Calculated properties

amorphous MoO3 with 4.1 OH per nm² (a model of molybdenum's native oxide), MoCl5 adsorbed on a full inhibitor layer of acetic acid (bound by AcOH + OH* → C2H3O2* + H2O; 4.1 per nm²), 1.46 nm² cell
functional: transition-state theory on optB88-vdW//r2SCAN+rVV10
remark: not checked against measurements; a structure isn't fully relaxed; one patch of a glass that a learned potential made; the reference layer relaxed to a lower form; with estimated vibrations
Arrhenius activation energy of molecular desorption (400 °C): 1.05 eV
log10 of the rate constant of molecular desorption in s⁻¹ (250 °C): 7.2
log10 of the rate constant of molecular desorption in s⁻¹ (400 °C): 9.5
log10 of the rate constant of molecular desorption in s⁻¹ (550 °C): 10.9

a-HfO₂ with a surface OH coverage of 6.7 per nm², (cyclopentadienyl)tris(dimethylamido)hafnium adsorbed on a full inhibitor layer of trimethoxy(phenyl)silane (bound by SiPh(OMe)3 + H* → SiC8H11O2* + CH4O; 2.5 per nm²), less one molecule per cell,, cell footprint 1.19 nm²
functional: ωB97M-V//r2SCAN+rVV10
remark: not checked against measurements; one patch of a glass that a learned potential made; the reference layer relaxed to a lower form
molecular adsorption energy (negative if bound): -1.26 eV

β-Si3N4(0001) with 6.0 OH and 6.0 NH per nm², carrying the product of O-H* + Ru(PhEt)(Et-chd) → O-Ru(PhEt)(Et-chd·H)*, reaction Ru(PhEt)(Et-chd·H)* + H2 → Ru(Et-chd·H)(H2)* + PhEt (with further changes of bonds), in-plane cell area 1.50 nm², pressure of the gas 10 Pa
functional: transition-state theory on HSE06-D3(BJ)//r2SCAN+rVV10
remark: not checked against measurements; a lower path may exist; from a constrained structure, not a true saddle; the ligand could probably leave far faster unaided; the slab has a lower form; with estimated vibrations
log10 of the rate constant of the reaction from the adsorbed state in s⁻¹ (250 °C): 3.2

wurtzite-structure (B4) CoO(0001) with 5.7 bridging OH per nm², standing in for the native oxide of cobalt, reaction O-H* + Ru(tmm)(CO)3 → O-Ru(CO)3(tmm·H)* (Ru(tmm)(CO)3 = tricarbonyl(trimethylenemethane)ruthenium) at a full inhibitor layer of aniline (bound by aniline + OH* → C6H6N* + H2O; 3.6 per nm²), less one molecule per cell,, cell footprint 1.40 nm²
functional: r2SCAN+rVV10
remark: an unconfirmed saddle
Bader charge of the reacting O atom at the transition state: -1.23 e
Bader charge of the reacting H atom at the transition state: 0.55 e
Bader charge of the reacting Ru atom at the transition state: 0.95 e
Bader charge of the reacting C atom at the transition state: -0.13 e